DFT results

GeNi$_{5}$Te$_{2}$ (space group I4/mmm) by HSE → maximum magnitude of the atomic-sphere moment μ(Ni) 0.52 μB